Task: estimate the DFT-PBEsol result for VMnFeAl (F-43m).
Answer: average DOS within approximately ±0.4 eV of the Fermi level 0.776 states/eV per atom, degree of spin polarisation around EF -57.32 % and largest on-site spin moment 0.803 μB

Q: What does DFT-PBEsol give for the point defect Rh_W in WAl5 (P6322) (1 out of 8)?
A: The average DOS within approximately ±0.4 eV of the Fermi level is 0.227 states/eV per atom.

Task: estimate the DFT-r2SCAN result for the point defect v_Te^{0} (next to 3 Hf) in a sheet of Hf2NbTe6 (27-atom supercell).
Answer: average DOS within approximately ±0.4 eV of the Fermi level 0.363 states/eV per atom

Q: What does DFT (LDA) give for Ta5Se4 (I4/m)?
A: The average DOS within approximately ±0.4 eV of the Fermi level is 0.521 states/eV per atom.

Task: estimate the DFT-PBEsol result for Ir substituting for Co in NbCoAl5 (P4/mmm) (1 in 4).
Answer: average DOS within approximately ±0.4 eV of the Fermi level 0.493 states/eV per atom

Q: What does DFT-HSE06 give for the point defect Au_Mg (next to 4 Ag and 2 Mg) in Sr2Mg3Ag2 (C2/m) (1 out of 12)?
A: The average DOS within approximately ±0.4 eV of the Fermi level is 0.433 states/eV per atom.

Task: estimate the mBEEF result for the point defect B_i^{0} in SrAg3Se3 (R-3) (28-atom supercell).
Answer: average DOS within approximately ±0.4 eV of the Fermi level 0.308 states/eV per atom

Q: What does rev-vdW-DF2 give for the point defect v_Ru^{0} (site 1 of 2) in Ti6Ru7Al16 (Fm-3m) (29-atom supercell)?
A: The average DOS within approximately ±0.4 eV of the Fermi level is 0.731 states/eV per atom.

Task: estimate the DFT-r2SCAN result for the point defect Li_Ti in Ti2AlN (P63/mmc) (1 out of 16).
Answer: average DOS within approximately ±0.4 eV of the Fermi level 0.407 states/eV per atom

Task: estimate the r²SCAN+SOC result for La8GeSe7 (I4/mmm).
Answer: average DOS within approximately ±0.4 eV of the Fermi level 0.530 states/eV per atom

Task: estimate the DFT-r2SCAN result for the point defect Cd_Al in Sc9ZrAl2 (P4/mmm) (1 out of 4).
Answer: average DOS within approximately ±0.4 eV of the Fermi level 1.248 states/eV per atom

Task: estimate the DFT-HSE06 result for Pb substituting for Ga in Nb3GaC2 (P63/mmc) (1 in 8).
Answer: average DOS within approximately ±0.4 eV of the Fermi level 0.223 states/eV per atom

Task: estimate the DFT-PBEsol result for TiRuGe (Pnma).
Answer: average DOS within approximately ±0.4 eV of the Fermi level 0.589 states/eV per atom

Q: What does DFT-PBEsol give for La2Pd3ZnGe4 (P-4m2)?
A: The average DOS within approximately ±0.4 eV of the Fermi level is 0.418 states/eV per atom.

Task: estimate the r²SCAN+SOC result for the point defect v_C^{0} (next to 6 Ti) in Ti3WAl2C2 (P3m1) (32-atom supercell).
Answer: average DOS within approximately ±0.4 eV of the Fermi level 0.465 states/eV per atom

Q: What does DFT-HSE06 give for the point defect P_N in Ba3FeN3 (P63/m) (1 out of 12)?
A: The average DOS within approximately ±0.4 eV of the Fermi level is 0.079 states/eV per atom, the net spin magnetic moment per cell is 0.022 μB and the largest on-site spin moment is 2.180 μB.

Task: estimate the DFT-PBEsol result for the point defect W_Cu in orthorhombic SrCuO2 (12.5% W-doped).
Answer: average DOS within approximately ±0.4 eV of the Fermi level 0.198 states/eV per atom

Task: estimate the DFT-HSE06 result for scandium digermanide (ScGe2) (C2/c).
Answer: average DOS within approximately ±0.4 eV of the Fermi level 0.321 states/eV per atom

Q: What does r²SCAN+SOC give for the point defect Cd_In in WPt6In (P4/mmm) (1 out of 4)?
A: The average DOS within approximately ±0.4 eV of the Fermi level is 0.554 states/eV per atom.

Q: What does DFT-r2SCAN give for the point defect Si_Ga (next to 6 Ga, 3 Rh, 4 Ru and 1 Sc) in ScRu2RhGa4 (R-3m) (1 out of 16)?
A: The average DOS within approximately ±0.4 eV of the Fermi level is 0.322 states/eV per atom.

Q: What does DFT-r2SCAN give for the point defect v_Nb^{0} (site 1 of 5) in Nb5MoC3N3 (P3m1) (48-atom supercell)?
A: The average DOS within approximately ±0.4 eV of the Fermi level is 0.330 states/eV per atom.

Task: estimate the DFT-PBEsol result for Hf3V2Ge3 (P63/mcm).
Answer: average DOS within approximately ±0.4 eV of the Fermi level 0.628 states/eV per atom

Q: What does DFT-PBEsol give for Hf3Sn5B4N4 (Cm)?
A: The average DOS within approximately ±0.4 eV of the Fermi level is 0.314 states/eV per atom.

Task: estimate the DFT-PBEsol result for a neutral Zn-on-Mg antisite (next to 3 Ir, 1 Mg and 12 Zn) in Mg3IrZn8 (P3m1) (36-atom cell).
Answer: average DOS within approximately ±0.4 eV of the Fermi level 0.262 states/eV per atom

Task: estimate the DFT-HSE06 result for Sc8As3Se4 (C2/m).
Answer: average DOS within approximately ±0.4 eV of the Fermi level 0.361 states/eV per atom

Task: estimate the DFT-PBEsol result for the point defect O_i^{0} in Hf2Fe7 (C2/m) (36-atom supercell).
Answer: average DOS within approximately ±0.4 eV of the Fermi level 1.042 states/eV per atom, degree of spin polarisation around EF -18.36 %, net spin magnetic moment per cell 50.33 μB and largest on-site spin moment 2.142 μB

Q: What does DFT-HSE06 give for a vanadium substitutional on titanium in TiTaW4 (Cmmm) (1 out of 6)?
A: The average DOS within approximately ±0.4 eV of the Fermi level is 0.570 states/eV per atom.

Q: What does HISS give for In substituting for Ge in TaNbGe (Pnma) (1 in 8)?
A: The average DOS within approximately ±0.4 eV of the Fermi level is 0.268 states/eV per atom.

Q: What does HISS give for the point defect Au_Pd^{0} (next to 3 Au, 4 Pd and 5 Pt) in Pt3Pd4Au (C2/m) (32-atom supercell)?
A: The average DOS within approximately ±0.4 eV of the Fermi level is 0.913 states/eV per atom.

Q: What does r²SCAN+SOC give for the point defect v_C^{0} (site 5 of 5) in Si8C7Ge (Pmm2) (64-atom supercell)?
A: The average DOS within approximately ±0.4 eV of the Fermi level is 0.085 states/eV per atom.

Task: estimate the r²SCAN+D3(BJ)-ATM+SOC result for the point defect N_i^{0} in Y4AsTe3 (Cmmm) (32-atom supercell).
Answer: average DOS within approximately ±0.4 eV of the Fermi level 0.374 states/eV per atom

Q: What does DFT-r2SCAN give for Fe substituting for Bi in Ta3Bi2S6 (P63/mcm) (1 in 8)?
A: The average DOS within approximately ±0.4 eV of the Fermi level is 0.337 states/eV per atom, the degree of spin polarisation around EF is -5.16 %, the net spin magnetic moment per cell is 2.316 μB and the largest on-site spin moment is 2.566 μB.